Crystal & Symmetry & Method & Result \\
\hline
monoclinic Ti$_{2}$RhNa$_{3}$S$_{6}$ & C2/m & DFT-r2SCAN & Bader volume averaged over Na sites 8.9 Å³; Bader volume averaged over Rh sites 14.1 Å³; Bader volume averaged over Ti sites 9.8 Å³; Bader volume averaged over S sites 26.2 Å³ \\
orthorhombic InAu$_{10}$Ca & Pmmm & DFT-r2SCAN & Bader volume averaged over Ca sites 14.8 Å³; Bader volume averaged over Au sites 21.0 Å³; Bader volume averaged over In sites 23.2 Å³ \\
tetragonal SnGa$_{3}$Ni$_{12}$ & P4/mmm & DFT-r2SCAN & Bader volume averaged over Ni sites 11.3 Å³; Bader volume averaged over Ga sites 11.0 Å³; Bader volume averaged over Sn sites 14.4 Å³ \\
orthorhombic Al$_{3}$RhYLa$_{2}$Si$_{2}$ & Amm2 & DFT-r2SCAN & Bader volume averaged over La sites 22.1 Å³; Bader volume averaged over Y sites 15.8 Å³; Bader volume averaged over Rh sites 30.8 Å³; Bader volume averaged over Al sites 13.9 Å³; Bader volume averaged over Si sites 29.4 Å³ \\
orthorhombic Mg$_{5}$Sc & Cmmm & DFT-r2SCAN & Bader volume averaged over Sc sites 18.6 Å³; Bader volume averaged over Mg sites 23.7 Å³ \\
orthorhombic AlZr$_{4}$N$_{2}$ & Cmcm & DFT-r2SCAN & Bader volume averaged over Zr sites 15.3 Å³; Bader volume averaged over Al sites 23.8 Å³; Bader volume averaged over N sites 13.0 Å³ \\
aragonite CaCO3 & Pnma & DFT-r2SCAN & Bader volume averaged over Ca sites 11.8 Å³; Bader volume averaged over C sites 2.7 Å³; Bader volume averaged over O sites 13.9 Å³ \\
orthorhombic CrCuGeS$_{4}$ & Imma & DFT-r2SCAN & Bader volume averaged over Cu sites 13.7 Å³; Bader volume averaged over Cr sites 9.5 Å³; Bader volume averaged over Ge sites 11.1 Å³; Bader volume averaged over S sites 22.0 Å³ \\
monoclinic Cu$_{8}$Cs$_{3}$Se$_{6}$ & C2/m & DFT-r2SCAN & Bader volume averaged over Cs sites 35.2 Å³; Bader volume averaged over Cu sites 13.5 Å³; Bader volume averaged over Se sites 28.2 Å³ \\
orthorhombic CoBa$_{2}$O$_{4}$ & Pnma & r2SCAN+U & Bader volume averaged over Ba sites 23.6 Å³; Bader volume averaged over Co sites 8.7 Å³; Bader volume averaged over O sites 15.4 Å³ \\
trigonal NbZrBiO$_{6}$ & P$\bar{3}$1c & DFT-r2SCAN & Bader volume averaged over Bi sites 18.0 Å³; Bader volume averaged over Zr sites 10.1 Å³; Bader volume averaged over Nb sites 9.0 Å³; Bader volume averaged over O sites 14.5 Å³ \\
orthorhombic MnCr$_{2}$C$_{2}$ & Cmcm & DFT-r2SCAN & Bader volume averaged over Cr sites 8.8 Å³; Bader volume averaged over Mn sites 8.7 Å³; Bader volume averaged over C sites 9.6 Å³ \\
monoclinic Ru$_{2}$CrSr$_{6}$O$_{12}$ & C2/m & r2SCAN+U & Bader volume averaged over Sr sites 16.3 Å³; Bader volume averaged over Cr sites 7.2 Å³; Bader volume averaged over Ru sites 9.8 Å³; Bader volume averaged over O sites 13.4 Å³ \\
tetragonal Ga$_{2}$Ag$_{4}$Sr & P4$_{2}$/mnm & DFT-r2SCAN & Bader volume averaged over Sr sites 19.3 Å³; Bader volume averaged over Ag sites 20.9 Å³; Bader volume averaged over Ga sites 18.9 Å³ \\
Ba4Nb4O11 & P4/mmm & DFT-r2SCAN & Bader volume averaged over Ba sites 22.0 Å³; Bader volume averaged over Nb sites 12.3 Å³; Bader volume averaged over O sites 12.6 Å³ \\
LiTl2GdCl6 & P-1 & r2SCAN+rVV10 & Bader volume averaged over Li sites 3.6 Å³; Bader volume averaged over Tl sites 31.6 Å³; Bader volume averaged over Gd sites 15.7 Å³; Bader volume averaged over Cl sites 30.3 Å³ \\
monoclinic LaOHBr$_{2}$ & P2$_{1}$/m & r2SCAN+rVV10 & Bader volume averaged over La sites 20.3 Å³; Bader volume averaged over O sites 14.6 Å³; Bader volume averaged over H sites 2.1 Å³; Bader volume averaged over Br sites 33.1 Å³ \\
monoclinic Ta$_{2}$MnTe$_{6}$ & C2/m & r2SCAN+rVV10 & Bader volume averaged over Mn sites 12.2 Å³; Bader volume averaged over Ta sites 15.8 Å³; Bader volume averaged over Te sites 32.8 Å³ \\
monoclinic Ta$_{2}$Ti$_{4}$C$_{3}$Sb$_{3}$ & C2/c & DFT-r2SCAN & Bader volume averaged over Ti sites 9.6 Å³; Bader volume averaged over Ta sites 13.7 Å³; Bader volume averaged over C sites 13.4 Å³; Bader volume averaged over Sb sites 25.5 Å³ \\
C8H12O4S & P21 & r2SCAN+rVV10 & Bader volume averaged over C sites 7.3 Å³; Bader volume averaged over H sites 6.4 Å³; Bader volume averaged over O sites 14.4 Å³; Bader volume averaged over S sites 26.7 Å³ \\
orthorhombic MnZrSi & Pnma & DFT-r2SCAN & Bader volume averaged over Zr sites 14.6 Å³; Bader volume averaged over Mn sites 14.0 Å³; Bader volume averaged over Si sites 20.1 Å³ \\
Nb2P4O15 & P21 & DFT-r2SCAN & Bader volume averaged over Nb sites 9.5 Å³; Bader volume averaged over P sites 2.8 Å³; Bader volume averaged over O sites 16.8 Å³ \\
tetragonal CrMgON & P4/mmm & DFT-r2SCAN & Bader volume averaged over Mg sites 4.2 Å³; Bader volume averaged over Cr sites 8.3 Å³; Bader volume averaged over O sites 10.9 Å³; Bader volume averaged over N sites 13.6 Å³ \\
ScRh5Ga4 & P4/mmm & DFT-r2SCAN & Bader volume averaged over Sc sites 9.6 Å³; Bader volume averaged over Rh sites 17.4 Å³; Bader volume averaged over Ga sites 11.1 Å³ \\